Computed values

Calculations on the (110) zinc-blende indium antimonide surface [F4̄3m] (14.1 Å film) with r2SCAN (remark: doubtful: it includes the strain energy of another functional's geometry) yield a γ_surf of 0.44 J/m2.
Calculations on neutral Mo on the Te site (next to 3 Mo) in TaMoTe₄ [P6̄m2] (24-atom cell, from the pure elements) with rev-vdW-DF2 yield an E_form of 4.01 eV.